DFT results

r²SCAN predicts that MgNiBN in P4/nmm has a worst-axis resistivity scaling figure of merit ρ0 × λ of 334 ×10⁻¹⁶ Ω m².
r²SCAN gives MnFeRh4Ga2 in P4/mmm a worst-axis resistivity scaling figure of merit ρ0 × λ of 29.6 ×10⁻¹⁶ Ω m² and a current spin polarization of 85 %.